1. polar Pca2₁ phase of HfO₂ with 12.5 cat.% La and compensating vacancies on 3.12% of O sites, (001)-oriented film at +2% biaxial strain, single Hf₂₈La₄O₆₂ special quasirandom structure, lowest unconstrained polarization-switching path found for 32 formula units: HSE06 on r²SCAN+rVV10 geometries (remark: the polar phase is strongly distorted) calculated bandgap energy (at the transition state) 5.2 eV